DFT results

hydroxylated anatase TiO₂ (001) facet with 4.7 singly coordinated OH groups per nm², O atom (in C6H18N3O3Ti; bonded to H and O; donating an H bond to O) of the adsorbed product of the step O-Ti(NMe2)3* + O3 → O-Ti(NMe2)2(NMeCH2-OOOH)* (earlier: Ti(NMe2)4 binds at O-H and loses NMe2 as HNMe2), surface concentration Γ = 0.78 nm⁻²; PBEsol ΔSCF on r2SCAN+rVV10 geometries (remark: not checked against measurements; the real surface's full reconstruction is left out; the product may have lower forms; less sure, as electrons probably drifted into a level that the hole pulls down); core-level O 1s binding-energy shift (relative to O bonded to O in gaseous O3): -2.82 eV
amorphous In-Zn mixed oxide with a molar In-to-Zn ratio of 1:2, O atom (neighbours Zn at 2.05 Å (which has 4 O), In at 2.09 Å (4 O), In at 2.11 Å (5 O); 2.55 Å from the defect) at an O vacancy holding two H (charge 0; as two H on metals; the missing O was bonded to 2 In and 1 Zn; nearest metals Zn at 1.8 Å, In at 1.9 Å, In at 2.4 Å, In at 3.1 Å and Zn at 3.6 Å); HSE06 ΔSCF on r2SCAN geometries (remark: not checked against measurements; a learned potential made the glass); core-level O 1s binding-energy shift (relative to its element's mean in the defect-free film): 0.43 eV
amorphous In-Ga-Zn oxide (In:Ga:Zn = 2:1:3), O atom (neighbours Zn at 1.87 Å (which has 3 O), Zn at 1.98 Å (4 O), Zn at 2.04 Å (4 O), Zn at 2.07 Å (5 O); 2.93 Å from the defect) at an O vacancy (charge +2; the missing O was bonded to 2 Ga and 1 Zn; nearest metals Ga at 1.4 Å, Zn at 2.2 Å, Ga at 2.5 Å, Zn at 2.7 Å and Zn at 2.8 Å); HSE06 ΔSCF on r2SCAN geometries (remark: not checked against measurements; a learned potential made the glass; includes a lasting rearrangement of the glass; without the cell's charged background, about 0.2 eV higher per unit of positive charge); core-level O 1s binding-energy shift (relative to its element's mean in the defect-free film): 0.71 eV
a-In–Ga–Zn–O with cation ratio In:Ga:Zn = 1:4:1, O atom (neighbours Ga at 1.85 Å (which has 4 O), Ga at 1.88 Å (4 O), Ga at 1.89 Å (4 O); 2.5 Å from the defect) at an O vacancy holding one H (charge +1; as H on metal; the missing O was bonded to 3 Ga; nearest metals Ga at 1.8 Å, Ga at 2.0 Å, Ga at 2.5 Å, Ga at 3.4 Å and In at 3.6 Å); LAK ΔSCF on r2SCAN geometries (remark: not checked against measurements; a learned potential made the glass; without the cell's charged background, about 0.2 eV higher per unit of positive charge); core-level O 1s binding-energy shift (relative to its element's mean in the defect-free film): 1.04 eV
HfO₂/SiO₂ bilayer on (001)-oriented Si₀.₇₅Ge₀.₂₅ epitaxially strained to the Si lattice, O atom (bonded to 2 Si at 1.61 to 1.65 Å with an angle of 138°; 4.7 Å from the defect's centre; 1.0 Å into the amorphous SiO2 from the Si0.75Ge0.25/SiO2 interface at the channel's upper face) at an O vacancy with added 2 F (charge 0; 0.2 Å into the Si0.75Ge0.25 from the Si0.75Ge0.25/SiO2 interface at the channel's upper face) in a stack; r2SCAN ΔSCF on HSE06 geometries (remark: atoms' shifts narrowly missed their lab check; one small model of the interface; the alloy is an ordered stand-in); core-level O 1s binding-energy shift (relative to the mean line inside the amorphous SiO2 on the channel's upper face without the defect): -0.85 eV
a-In–Ga–Zn–O with cation ratio In:Ga:Zn = 3:1:1, O atom (of a hydroxyl; neighbours In at 2.17 Å (which has 6 O), In at 2.18 Å (6 O); H at 0.979 Å; 0.98 Å from the defect) at interstitial H (charge -1; as a hydroxyl; nearest metals Ga at 2.6 Å, Ga at 2.7 Å, In at 2.7 Å, In at 2.8 Å and In at 3.2 Å); HSE06 ΔSCF on r2SCAN geometries (remark: a learned potential made the glass; metals trap two of the electrons, and in HSE06 such forms are almost never as stable as charge +1; without the cell's charged background, about 0.2 eV higher per unit of positive charge); core-level O 1s binding-energy shift (relative to its element's mean in the defect-free film): 0.30 eV
a-Al₂O₃/β-Ga₂O₃(2̄01), O atom (bonded to 3 Ga at 1.88 to 1.97 Å; 4.8 Å from the defect's centre; 1.4 Å into the β-Ga2O3 from the interface) at an O vacancy (charge 0; 6.0 Å into the β-Ga2O3 from the interface) in a stack; r2SCAN ΔSCF on HSE06 geometries (remark: atoms' shifts narrowly missed their lab check; one small model of the interface; the glass has partly ordered); core-level O 1s binding-energy shift (relative to the mean line inside the β-Ga2O3 without the defect): -0.50 eV
amorphous In-Zn mixed oxide with a molar In-to-Zn ratio of 2:1, O atom (neighbours Zn at 2.06 Å (which has 4 O), In at 2.12 Å (5 O), In at 2.16 Å (5 O), In at 2.52 Å (6 O); 1.9 Å from the defect) at an O vacancy (charge +2; the missing O was bonded to 3 In; nearest metals In at 1.9 Å, In at 2.2 Å, In at 2.5 Å, In at 3.0 Å and In at 3.2 Å); HSE06 ΔSCF on r2SCAN geometries (remark: not checked against measurements; a learned potential made the glass; without the cell's charged background, about 0.2 eV higher per unit of positive charge); core-level O 1s binding-energy shift (relative to its element's mean in the defect-free film): 0.16 eV